Crystal	Space group	System	Functional	Remark	Result
sphalerite-type ZnS(110) with one H2S for each top-layer Zn, one third of them dissociated into SH and H	-	surface S atom (bonded to H and Zn, and to Mo of the adsorbate; accepting an H bond from S, donating an H bond to S; 0.1 Å below the adsorbate-free surface's top heavy atom) beside intact adsorbed MoO2Cl2, adsorbate coverage of 0.82 per nm²	r2SCAN on r2SCAN+rVV10 geometries	the surface is metastable, as it has a lower form	Bader charge of S (ground state) -0.43 e; Bader charge of S (with the core hole, counting its charge) -0.34 e
ZrSi2	Cmcm, orthorhombic	S hopping between interstitial positions, resting configuration: S on an Si site, Si pushed out, highest-energy saddle for in-plane (010) diffusion, S bonded to 4 Si and 3 Zr, Si atoms shifted from lattice positions	DFT-r2SCAN	-	Bader charge of S -1.17 e; Bader volume of S 19.1 Å³
amorphous Ta2O5 with 4.7 OH per nm²	-	S atom (bonded to H and C, and to Ta of the surface) of intact adsorbed EtSH, coverage 0.79 per nm²	r2SCAN on r2SCAN+rVV10 geometries	one small patch, and a learned potential made the glass; the surface is metastable, as it has a lower form	Bader charge of S (ground state) -0.01 e; Bader charge of S (with the core hole, counting its charge) -0.04 e; adsorbate's gain of Bader electrons with the core hole (which overstates the charge transfer) 0.17